DFT results

| crystal | space group | system | method | remark | net moment [μB/atom] |
|---|---|---|---|---|---|
| LiBa3Ru2O9 | P63/mmc | - | r²SCAN | not the ground state | 0.3 |
| H2NiO2 | P-3m1 | (0001) biaxial strain, ε = -0.75% | LDA+U | - | 0.4 |